r2SCAN + T-matrix and Boltzmann transport gives a H-on-N substitution (H(N)) in wurtzite InN (net charge +2 per defect, number density 1 x 10^20/cm^3, scattering by free charge carriers excluded) (remark: this method missed its lab check on dopants that give free carriers; the defect's scattering is probably a little low; rough, as an atom is too loosely held to be harmonic) a mean phonon relaxation rate due to defect scattering at 0.5 THz of 0.060 ns⁻¹, a mean phonon relaxation rate due to defect scattering at 1 THz of 3.0 ns⁻¹, a mean phonon relaxation rate due to defect scattering at 1.5 THz of 270 ns⁻¹, a mean phonon relaxation rate due to defect scattering at 2 THz of 43 ns⁻¹, a mean phonon relaxation rate due to defect scattering at 3 THz of 62 ns⁻¹ and a mean phonon relaxation rate due to defect scattering at 4 THz of 59 ns⁻¹.